Calculated properties

[DFT-r2SCAN] Sc4Pt2Zn5 (P2/m, monoclinic): cell volume per atom = 18 Å^3/atom
[DFT-r2SCAN] BaMgGe2 (Pnma, orthorhombic): mean Ba Bader volume = 28.2 Å³, mean Mg Bader volume = 8.0 Å³, mean Ge Bader volume = 33.7 Å³